{"formula": "chalcopyrite AgGaSe2", "case": "Zr_Ag defect, sublattice concentration 1/8", "xc": "r2SCAN", "remark": "doubtful: the moment doesn't fit the electron count, so bands are partly filled on this k-mesh", "net μ_spin per cell [μ_B]": 1.897, "maximum local spin moment [μ_B]": 0.967}
{"formula": "In7AlP4As4", "sg": "Pm", "case": "Si_As defect (site 3 of 4), doped with 25% silicon", "xc": "LDA", "computed highest occupied to lowest unoccupied eigenvalue gap [eV]": 0.000}
{"formula": "BaRu2As2", "case": "slab model of the (101) surface, ≈8-Å-thick layer with the outermost As substituted by Bi, indices in the ordered crystal's lattice basis", "xc": "WC", "electron work function [eV]": 4.2}
{"formula": "MnFe2PdNi2", "case": "slab model of the (110) surface, ca. 7 Å thick, in the ordered crystal's own setting", "xc": "HSE06", "remark": "doubtful", "electron work function [eV]": 4.4}
{"formula": "TaAu2Cu", "case": "slab model of the (110) surface, t ≈ 8 Å, outermost Au atoms replaced with Ag", "xc": "PBEsol", "electron work function [eV]": 4.4}
{"formula": "Cs4Co2Se3SF2", "sg": "Cm", "xc": "r2SCAN", "computed band gap [eV]": 1.2}
{"formula": "HgGaTeI", "sg": "P3m1", "xc": "HSE06+D3", "computed minimum direct band gap [eV]": 1.555, "hole effective mass mh* harmonically averaged over directions [mₑ]": 0.358}
{"formula": "VIr6Rh", "sg": "P4/mmm", "xc": "vdW-DF2", "near-Fermi-level density of states (DOS, window half-width ≈ 0.4 eV) [states/eV per atom]": 0.947}
{"formula": "(100) K2CaSn2S4 surface", "sg": "C2/m", "case": "13.0 Å slab", "xc": "HSE06", "VBM depth below vacuum [eV]": 4.4}
{"formula": "Mg3Y3CuSi2", "sg": "P-62m", "xc": "PET-OMAD-S (machine-learned potential)", "formation energy [eV/atom]": -0.5}
{"formula": "GeC", "sg": "P3m1", "case": "Al substituting for Ge (site 5 of 5), 1 in 15", "xc": "LDA", "remark": "doubtful: it includes the strain energy of another functional's geometry", "substitution energy [eV]": 0.1}
{"formula": "NaNpCO5", "sg": "Pmn21", "case": "neutral V_O defect (site 4 of 4), periodic cell with 32 atoms", "xc": "HSE06", "remark": "doubtful", "computed largest gap near EF [eV]": 3.680}
{"formula": "WPt14Pd", "sg": "P4/mmm", "xc": "rev-vdW-DF2", "near-Fermi-level density of states (DOS, window half-width ≈ 0.4 eV) [states/eV per atom]": 1.205}
{"formula": "(010) Ca2Pd2Bi surface", "sg": "C2/c", "case": "8.5 Å slab", "xc": "vdW-DF", "remark": "doubtful: it includes the strain energy of another functional's geometry", "surface formation energy [J m⁻²]": 0.7}
{"formula": "ZrNiCuAl", "sg": "F-43m", "xc": "HISS", "near-Fermi-level density of states (DOS, window half-width ≈ 0.4 eV) [states/eV per atom]": 0.296}
{"formula": "Al8P3As2Sb3", "sg": "Cm", "xc": "HSE06", "computed largest gap near EF [eV]": 1.122, "computed highest occupied to lowest unoccupied eigenvalue gap [eV]": 1.122}
{"formula": "K2AgVCl6", "sg": "P-3m1", "case": "(10-10) surface, 11.9 Å film", "xc": "r2SCAN", "magnetization M [μ_B/atom]": 0.2}
{"formula": "Ag2AsSe3", "sg": "Imm2", "case": "(010) surface, 6.0 Å film", "xc": "HSE06", "remark": "doubtful", "electron work function [eV]": 5.5}
{"formula": "triclinic BiTaO4", "case": "Rh_Ta defect (site 1 of 2), sublattice concentration 1/4", "xc": "r2SCAN", "net μ_spin per cell [μ_B]": 1.999, "maximum local spin moment [μ_B]": 0.927}
{"formula": "(110) Sc2RhPd surface", "sg": "P4/mmm", "case": "11.3 Å slab", "xc": "HSE06", "computed band gap [eV]": 0.0}
{"formula": "(110) ZrAg2In surface", "sg": "Fm-3m", "case": "7.1 Å slab", "xc": "PBEsol", "electron work function [eV]": 4.4}
{"formula": "(11-20) ordered Hf0.5Zr0.5B2 surface", "sg": "P6/mmm", "case": "9.4 Å slab", "xc": "PBEsol", "surface formation energy [J m⁻²]": 3.9}
{"formula": "Ir2Ni", "sg": "I4/mmm", "case": "Co_Ni defect, sublattice concentration 1/9", "xc": "PBEsol", "near-Fermi-level density of states (DOS, window half-width ≈ 0.4 eV) [states/eV per atom]": 1.256, "spin polarization near the Fermi level [%]": -2.97, "net μ_spin per cell [μ_B]": 2.3, "maximum local spin moment [μ_B]": 1.499}
{"formula": "Au5Ag4Zn", "sg": "P4/mmm", "xc": "SevenNet-0 (machine-learned potential)", "remark": "without LO-TO splitting", "ω_max(Γ) [cm^-1]": 146}